ZrTi3N4 (space group Pm-3m, no. 221) was studied in r2SCAN, where its crystallographic density Dx equals 5.870 g/cm³, its ⟨dNN⟩ equals 2.175 Å, its unit-cell parameter a equals 4.349 Å and its average of the 6 shortest interatomic distances from the Ti site equals 2.175 Å.
Hf3S5Te (space group P3m1, no. 156) (+1.5% shear, axes [11-20] and [0001]) was studied in OFR2, where its calculated Eg equals 0.00 eV.
Sc3Zn4 (space group I4/mmm, no. 139) was studied in r2SCAN, where its crystallographic density Dx equals 5.253 g/cm³, its ⟨dNN⟩ equals 2.758 Å, its unit-cell parameter a equals 3.059 Å, its cell parameter along the c axis equals 26.78 Å and its average first-shell bond length around the Zn site equals 2.918 Å.
MnMoAs2 (space group Pmn21, no. 31) (up-up-down-down antiferromagnetic order) was studied in LDA, where its maximum site-projected spin moment equals 1.863 Bohr magnetons and its E − E(FM start) equals 126.8 meV per Mn atom.
Within SOGGA11, Pb2Cd3SeTe4 (space group I4mm) is found to have a calculated Eg of 0.00 eV.
Within HSE06, BaGeBi2 (space group Cmcm) is found to have a calculated Eg of 0.00 eV.
Sc2Rh4ZnGe (space group R-3m) was studied in PBEsol (remark: without LO-TO splitting), where its highest Γ-point phonon frequency equals 275 cm⁻¹.
Within r2SCAN, In3GaAl6As6Sb4 (space group C2, no. 5) (uniaxial [100] strain of +1%) is found to have a harmonic average of the effective mass of holes over crystal directions of 0.177 m0, a strain-induced change in total energy of 0.543 meV/atom and a stress along the uniaxial loading direction (positive for tension) of 0.649 GPa.
Within r2SCAN, FeRhAl2 (space group P4/mmm, no. 123) is found to have a calculated Eg of 0.00 eV.
Within vdW-DF3-opt1, Ti2Si2WC5 (space group P3m1, no. 156) is found to have a volume per atom of 11.9 Å3/atom.
Within LDA, BaSr2SnO (space group P4/mmm, no. 123) is found to have a calculated Eg of 0.00 eV.
silver tetracyanoborate (AgBC4N4) (space group P-43m, no. 215) was studied in r2SCAN, where its calculated Eg equals 4.54 eV.